Simulation summary

* Ga4AsPSb2 (space group Pm), neutral interstitial phosphorus, supercell of 32 atoms: DFT-LDA total spin moment ms of the cell 0.981 μB, highest spin magnetic moment among all atomic sites 0.384 μB
* TiVO4 (space group Cm): HSE03 net magnetization 0.17 μ_B/atom
* YScAl2Ga2N6 (space group Pmm2): RPBE (remark: doubtful: it includes the strain energy of another functional's geometry) formation enthalpy -0.88 eV/atom
* In2AlGaSe2Te2 (space group Pm), two-dimensional crystal, layer number N = 1: HSE06@PBE calculated band-gap energy 1.85 eV
* ordered Sn0.5Ge0.5Se (space group Pmn2_1): DFT-LDA calculated band-gap energy 0.16 eV
* rutile hafnium oxide (110) surface, 10.4-Å-thick slab: r2SCAN meta-GGA conduction band minimum below the vacuum level 3.95 eV; vs experimental value: HfO2 (phase not stated): electron affinity 2.5 eV
* ZrWSi (010) surface (space group Ima2), 6.2-Å-thick slab: PW91 calculated band-gap energy 0.00 eV
* AuLiGa (110) surface (space group F-43m), 19.1-Å-thick slab: RPBE+D3 vacuum work function 3.27 eV